Computed values

formula & space group & system & functional & remark & result \\
\hline
wurtzite beryllia & - & La_Be defect, in the growth that favours it most, with chemical potentials relative to the elements of -0.43 eV for La and -0.12 eV for Be & r2SCAN with HSE06 band edges & not checked against measurements & formation energy at the VBM for charge state +1 1.47 eV; defect formation energy at mid-gap 6.26 eV \\
amorphous In-Ga-Zn oxide (In:Ga:Zn = 5:1:3) & - & O atom (bonded to 2 In and 2 Zn; 3.25 Å from the defect) at an O vacancy (charge 0; the missing O was bonded to 2 In, 1 Ga and 1 Zn; nearest metals Ga at 1.8 Å, In at 2.1 Å, In at 2.1 Å, Zn at 2.5 Å and Ga at 3.5 Å) & DFT (r2SCAN) & not checked against measurements; a learned potential made the glass; with the core hole its sign may differ & O 1s binding energy shift in the initial-state approximation, relative to the O mean in the pristine film -0.11 eV; initial-state contribution to the O 1s binding energy shift, referenced to the same atom with no defect present 0.07 eV \\
gas-phase reaction SiMe2(NMe2)2 + H2O → SiMe(NMe2)2(OH) + CH4 & - & - & ωB97M(2)//PBE0-D3(BJ) & not checked against measurements; the barrier from the reactants' complex may be much higher & one-step activation enthalpy at 298 K relative to the separated reactants 191.8 kJ mol⁻¹ \\
initially bare InP(110) surface at HCl coverage of 8.2 nm⁻² & - & 1.47 nm² cell & r2SCAN+rVV10 & a rebuilt layer, which a real surface needn't reach; from a provisional projection & mean P–In back-bond ICOHP on the unmodified surface (bonds that stay intact, surface P later lifted and bonded to 2 added H) -5.07 eV; mean ICOHP per surviving P–In back bond on the modified surface (lifted surface P bonded to 2 of the added H atoms) -4.38 eV \\
an isolated pair of neutral Na and Te atoms & - & lowest electronic state found, classical scattering by the repulsive part of the potential, by centre-of-mass energy & scalar-relativistic CCSD(T) & not checked against measurements & σm at 100 eV 3.65 Å²; σm at 300 eV 2.21 Å²; σm at 1000 eV 1.10 Å² \\
single Ni adatom on α-cristobalite SiO2(101) with 4.9 single silanols per nm² & - & unreacted with the surface & HSE06+D3(BJ)//r2SCAN+rVV10 & the same calculation in r2SCAN+rVV10 missed its lab check & −E_ads, relative to the free atom (positive for stable adsorption) 0.65 eV \\
tetragonal P42/nmc Hf₀.₅Zr₀.₅O₂ with Ge substituting 6.25% of the cations & - & clamped to the polar phase's (001) plane at +1% biaxial strain, in its own lowest orientation, one quasi-random Hf15Zr15Ge2O64 cell & DFT (PBEsol) & not checked against measurements; the tetragonal cell is distorted, and is tetragonal only on average & mean optical dielectric constant 5.19 \\
gas-phase dissociative electron attachment e⁻ + SiMe2(OEt) → SiMe2⁻ + OEt & - & - & r2SCAN-D4//ωB97X-D3(BJ) & not checked against measurements; a structure keeps a stray imaginary mode & Eth (thermochemical, 0 K) 3.17 eV \\
activated complex in the gas-phase protolytic reaction between SiCl₄ and H₂O that yields SiCl₃OH and HCl & - & singlet path & ωB97X-D3(BJ) & - & imag. freq. (abs. value) 490 cm^-1; net Hirshfeld charge on the first reactant moiety -0.22 e \\
[CoF₃(H₂O)₂]⁻ anion in water & - & trigonal bipyramidal, quartet & B3LYP-D4/C-PCM with no outer waters & - & max. harmonic vib. freq. 3828 cm^-1 \\
gas-phase reaction PH2(OEt) → PH3 + MeCHO & - & - & transition-state theory on CCSD(T)//PBE0-D3(BJ) & not checked against measurements & log10 k∞ (s⁻¹) at 200 °C -23.1; log10 k∞ (s⁻¹) at 300 °C -16.7; log10 k∞ (s⁻¹) at 400 °C -12.2 \\
a-In–Ga–Zn–O with cation ratio In:Ga:Zn = 3:1:1 & - & In atom (with a share of the trapped electrons; neighbours O at 2.11, 2.16, 2.26 and 2.28 Å; nearest metal In at 2.72 Å; 4.43 Å from the defect) at interstitial H (charge -1; as a hydroxyl; nearest metals Ga at 2.3 Å, In at 2.5 Å, In at 2.5 Å, In at 2.8 Å and Ga at 2.9 Å) & LAK on r2SCAN geometries & such values missed their lab check, which had only other elements; a learned potential made the glass; it may ionize in a larger cell; metals trap two of the electrons, and in HSE06 such forms are almost never as stable as charge +1; includes a lasting rearrangement of the glass & C_Q (e²qQ/h) of ¹¹⁵In -299 MHz; quadrupolar asymmetry parameter ηQ 0.51 \\
Al₂Y & Fd3̄m & 0.2 at.% excess Al & r2SCAN + transition-state theory with r2SCAN vibrations & this method missed its lab check on diffusion in compounds; a lower path may exist & Arrhenius activation energy of the Al net-transport diffusion coefficient (not the tracer one) at 300 °C 2.13 eV; log10 D_Al (cm²/s) at 100 °C, net transport, not tracer -35.9; log10 D_Al (cm²/s) at 300 °C, net transport, not tracer -25.8; log10 D_Al (cm²/s) at 400 °C, net transport, not tracer -23.0; pre-exponential term D0 of Al diffusion (net transport, not tracer) 8e-08 cm²/s; activation volume describing the pressure dependence of the net-transport, non-tracer diffusivity of Al 1.15 atomic volumes \\
HfO₂ (hafnia) & Pca2₁ & V_O defect, charge +1, spin 1/2, on the O site with 3 Hf at a mean 2.10 Å, about C1 symmetry, nucleus: O with 3 Hf at 2.05 to 2.14 Å, 3.24 Å from the atom with the most spin, mean of 2 alike & hybrid DFT (HSE06) & the electron may be partly the host's own & ¹⁷O hyperfine coupling (Axx + Ayy + Azz)/3 -12.5 MHz; ¹⁷O anisotropic HFCC A_aniso (A∥ = A_iso + 2A_aniso) -3.63 MHz; ¹⁷O quadrupole coupling constant 1.22 MHz; electric field gradient asymmetry parameter 0.68; atomic spin population (Voronoi partitioning) 0.049 electrons; s-orbital spin population in the atom's PAW sphere 0.001 electrons \\
surface step C₂H₄* + O* → CH₂CH* + OH* on the (321) face of molybdenum & - & - & optB88-vdW//rev-vdW-DF2 & not checked against measurements & reaction energy relative to isolated adsorbed species, without coadsorbate interactions 0.29 eV \\
gaseous Sc(iPr)Cl2 & - & - & PBE0-D3(BJ) & - & interatomic distance between the central scandium atom and the carbon atom of the ligand 2.122 Å; interatomic distance between the central scandium atom and the chlorine atom of the ligand 2.305 Å; intrinsic atomic orbital partial charge on the central scandium 1.29 e; Bader charge of the central Sc atom 1.91 e \\
dissociation of gaseous AuS into Au and S atoms & - & - & ωB97M-V//ωB97X-D3(BJ) & not checked against measurements; includes a large, rough spin-orbit shift & BDE at 0 K 2.65 eV \\
a-In–Ga–Zn–O with cation ratio In:Ga:Zn = 4:2:3 & - & Zn atom (bonded to 5 O; 3.90 Å from the defect) at interstitial H (charge -1; as H on metal; nearest metals Zn at 1.7 Å, Zn at 1.8 Å, In at 2.4 Å, In at 3.2 Å and Ga at 3.2 Å) & DFT (r2SCAN) & not checked against measurements; a learned potential made the glass; usually not the lowest form at this charge; includes a lasting rearrangement of the glass; without the cell's charged background, about 0.2 eV higher per unit of positive charge; with the core hole its sign may differ & Zn 1s binding energy shift in the initial-state approximation, relative to the Zn mean in the pristine film 0.06 eV; initial-state contribution to the Zn 1s binding energy shift, referenced to the same atom with no defect present 0.08 eV \\
single manganese adatom on a bare AlN(101̄0) surface & - & unreacted with the surface & DFT (PBEsol) & the same calculation in r2SCAN+rVV10 missed its lab check & −E_ads, relative to the free atom (positive for stable adsorption) 2.35 eV \\
C11b MoSi₂ (112)[11̄0] symmetric tilt GB with B on Si sites & - & 1.22 solute atoms per nm² & DFT (r2SCAN) & - & closest B-Si approach 2.08 Å; closest B-Mo approach 2.25 Å; Bader-analysis charge state of the boron solute (negative = electrons gained) -0.97 e; change in grain boundary normal expansion with respect to the clean boundary -0.11 Å \\
N_O in low-density a-InGaZnO₄ (4.75 g/cm³) & - & mean over sites & hybrid DFT (HSE06) & a learned potential made the glass; not checked against measurements, and a related check on crystals missed; the RPA puts such levels lower in energy & trap depth Ec − Et (1+/1-) 0.97 eV \\
CH₂C(C)C(C)CH(ads) → CH₂CC(ads) + CHCC(ads) on Ru(101̄1) & - & - & optB88-vdW//rev-vdW-DF2 & the same calculation in rev-vdW-DF2 missed its lab check & ETS − EIS, with the adsorbed reactant as initial state 0.84 eV \\
an O vacancy near the interface of HfO2/SiO2 on Si(110) & - & 1.2 Å into the amorphous SiO2 from interface 1, the upper (110) face of Si against SiO2, total charge 0, reaction: Si-Si + H2 → Si-H + H-Si & HSE06 + transition-state theory with a kT/h prefactor & one path at one site in one model; not checked against measurements & log10(k_forward [s⁻¹]), ZPE included, at 125 °C -3.4; log10(k_forward [s⁻¹]), ZPE included, at 400 °C 3.5; log10 of the reverse-reaction rate per second with zero-point vibrational energy correction, 125 °C -19.1; log10 of the reverse-reaction rate per second with zero-point vibrational energy correction, 400 °C -5.8 \\
bare IrO2(110) & - & etch step *Ir + *OH + HCl(g) → *Ir-Cl + H2O(g) (HCl turning OH into H2O; once the site has reacted with 1 HCl), 1.20 nm² cell & RPBE//r2SCAN+rVV10 & not checked against measurements; a better way to the gas may need less; its electronic state is in doubt & desorption energy of the product molecule 1.53 eV \\